Task: estimate the MACE-MPA-0+D3(BJ) (machine-learned potential) result for AlPSe [P21/m].
Answer: volume 23.6 Å³/atom

Q: What does HSE06 hybrid DFT give for CuPN2 [I-42d, #122] ((001) in-plane biaxial strain of +1.2%)?
A: The volume is 9.7 Å³/atom.

Task: estimate the DFT (PBEsol) result for RhMn3Ag2 [Amm2, #38] (remark: not the ground state).
Answer: volume 14.9 Å³/atom

Q: What does r2SCAN meta-GGA give for Fr3YLu2S6 [C2/m] (at 1 GPa)?
A: The volume is 28.5 Å³/atom.